| Formula | Case | Method | Remark | Result |
|---|---|---|---|---|
| reaction Mo(CH2CHCH2)Cp(CO)2* → MoCp(CO)2* + CH2CHCH2* on Mo(321) precovered with 10.8 H per nm² | 1.67 nm² surface supercell | harmonic transition-state theory on optB88-vdW//rev-vdW-DF2 | the same calculation in rev-vdW-DF2 missed its lab check on clean surfaces' barriers; may be too fast, as any rise to the separated fragments isn't counted | log10 of the reactive sticking probability at 300 °C, assuming no blocking by the layer 0.0 |
| the reaction HCHO* → CH2* + O* on Ru(0001) precovered with 1.9 (MeCp) per nm² | 1.59 nm² cell | harmonic transition-state theory on optB88-vdW//rev-vdW-DF2 | the same calculation in rev-vdW-DF2 missed its lab check on clean surfaces' barriers; any barrier to entering the layer is left out | log10 of the reactive sticking probability at 300 °C, assuming no blocking by the layer 0.0 |
| HCOOH(ads) → HCO(ads) + OH(ads) on Cp-precovered Rh(211) (1.7 (Cp) per nm²) | 1.78 nm² surface supercell | harmonic transition-state theory on r²SCAN+rVV10//rev-vdW-DF2 | the same calculation in rev-vdW-DF2 missed its lab check on clean surfaces' barriers; the search may have missed a lower arrangement of the layer; any barrier to entering the layer is left out; the slab's lower magnetic state isn't used | log10 of the reactive sticking probability at 300 °C, assuming no blocking by the layer 0.0 |
| dissociation of adsorbed AlI into adsorbed Al and I on Al/Rh-terminated RhAl(110) precovered with 7.9 P per nm² | 1.01 nm² surface supercell | harmonic transition-state theory on optB88-vdW//rev-vdW-DF2 | the same calculation in rev-vdW-DF2 missed its lab check on clean surfaces' barriers; the layer has a lower arrangement that the search missed; the surface itself rearranges; counts from the reactant's rearranged layer; the search may have missed a lower arrangement of the layer | log10 of the reactive sticking probability at 300 °C 0.0 |
| Co(CH2CHCH2)(CO)3* dissociation to Co(CH2CHCH2)(CO)2* and CO* on the Si-terminated CoSi2(111) surface at a precoverage of 8.1 Cl nm⁻² | 1.49 nm² surface supercell | harmonic transition-state theory on RPBE//rev-vdW-DF2 | the layer rearranges into a higher form than its reference, and a lower one may exist; the barrier may be far too high, as the top wasn't joined to the reactant; any barrier to entering the layer is left out; no saddle, as the path falls straight to the products; may be too fast, as any rise to the separated fragments isn't counted | log10 of the reactive sticking probability at 300 °C, assuming no blocking by the layer -17.0 |
| the reaction H2* → 2 H* on Al-terminated γ-TiAl(110) precovered with 13.9 N per nm² | 1.37 nm² cell | harmonic transition-state theory on optB88-vdW//rev-vdW-DF2 | the same calculation in rev-vdW-DF2 missed its lab check on clean surfaces' barriers; the layer has a lower arrangement that the search missed; the surface itself rearranges; counts from the reactant's rearranged layer; the top may be too high, as its layer is in a higher form than the reactant's; may include a further rebuilding of the surface; a lower path may have been missed | log10 of the reactive sticking probability at 300 °C, assuming no blocking by the layer -4.9 |
| elementary step HI_ad → H_ad + I_ad on the Ir(111) surface in the presence of 7.8 coadsorbed CO per nm² | 1.03 nm² surface supercell | harmonic transition-state theory on optB88-vdW//rev-vdW-DF2 | the same calculation in rev-vdW-DF2 missed its lab check on clean surfaces' barriers; the layer rearranges into a higher form than its reference, and a lower one may exist; any barrier to entering the layer is left out; the saddle is mainly another motion than the bond's breaking | log10 of the reactive sticking probability at 300 °C, assuming no blocking by the layer -0.4 |
| CO2* scission to CO* + O* on Si-terminated Mo3Si (110) precovered by 3.0 CO nm⁻² | 1.35 nm² surface supercell | harmonic transition-state theory on optB88-vdW//rev-vdW-DF2 | the same calculation in rev-vdW-DF2 missed its lab check on clean surfaces' barriers; any barrier to entering the layer is left out | log10 of the reactive sticking probability at 300 °C, assuming no blocking by the layer -1.6 |